Computed values

rhombohedral CuAsO$_{3}$ [R-3]; r2SCAN; average QTAIM atomic volume of Cu 11.8 Å^3; average QTAIM atomic volume of As 6.4 Å^3; average QTAIM atomic volume of O 11.5 Å^3
monoclinic La$_{6}$As$_{2}$PTe$_{3}$ [C2/m]; r2SCAN+rVV10; imaginary part of the interband dielectric function at 3 eV 5.8; imaginary part of the interband dielectric function at 5 eV 8.6
monoclinic Li$_{4}$GaCr$_{3}$O$_{8}$ [P2/m]; r2SCAN+U; electron effective mass along [010] 2.7 m₀; electron effective mass along [100] 3.8 m₀; conduction-band effective mass normal to the (001) plane 29 m₀
orthorhombic Tl$_{2}$MgTe$_{2}$ [Ibam]; r2SCAN+rVV10; effective mass of electrons 0.34 m₀
tetragonal CoPd$_{4}$Ag [P4/mmm]; HSE06; theoretical VBM–CBM gap 0.00 eV
monoclinic Ba$_{3}$CeTh$_{2}$As$_{6}$ [C2/m]; r2SCAN+rVV10; number of 5f electrons per thorium atom in filled states 0.5; occupied Th 5f band centre relative to the VBM -0.74 eV; number of 4s electrons per arsenic atom in filled states 1.6; occupied As 4s band centre relative to the VBM -9.18 eV; number of 4p electrons per arsenic atom in filled states 4.2; occupied As 4p band centre relative to the VBM -1.21 eV
orthorhombic Sc$_{2}$Ga$_{3}$Sn$_{3}$ [Pmmm]; r2SCAN; CIELAB lightness L* 87; color coordinate a* 1; b* value 4; CIELAB chroma 4
TaNb6Ge [R-3m]; r2SCAN; absorption cross section per unit volume of a small sphere in water from 400 to 700 nm 13 μm²/μm³; absorption cross section per unit volume of a small sphere in water from 700 to 1350 nm 3.3 μm²/μm³
rhombohedral CsAmTe$_{2}$ [R-3m]; r2SCAN+rVV10; unscreened Drude ħω_p 1.61 eV; lowest unscreened intraband plasma energy over electric-field directions 0.55 eV; lowest-energy plasmon 9.25 eV; solar-weighted absorptance of an optically thick sample 79 %; T$_{vis}$ of a 10 nm film 72 %; spectral width of the indefinite-permittivity range 0.22 eV
Sr2TaIr4Ge3 [P-4m2]; r2SCAN; shear modulus μ 55.4 GPa; elastic modulus 145 GPa; Poisson's ratio 0.31; crystallographic density D$_{x}$ 11.6 g/cm^3; bulk modulus (K) 130 GPa; elastic anisotropy index Aᵁ 0.34
monoclinic Sc$_{3}$InSe [P2$_{1}$/m]; r2SCAN; number of 4p electrons per selenium atom in filled states 4.7; normalized first moment of the occupied Se 4p projected density of states about E$_{F}$ -5.22 eV
orthorhombic FeCoAl$_{12}$ [Amm2]; r2SCAN; average QTAIM atomic volume of Fe 31.1 Å^3; average QTAIM atomic volume of Co 30.1 Å^3; average QTAIM atomic volume of Al 12.0 Å^3